Within PET-OMat-S (machine-learned potential), In2NP [P3m1] is found to have a cell volume per atom of 21.0 Å³/atom. Within PBE, a (10-10) film of AlN (about 14 Å thick, with Ga for the outermost Al) is found to have an IP of 5.87 eV. The (001) surface of Co [Fm-3m] (3.5 Å film) was studied in PBE, where its mean nearest-neighbour (NN) spacing equals 2.373 angstrom, its film thickness measured between the outermost atomic centers equals 1.593 angstrom and its minimum nearest-neighbour distance equals 2.373 angstrom. Within rVV10, a sheet of 1T-HfS2 [P-3m1] (1 layer) is found to have a cleavage energy of 0.37 J m-2.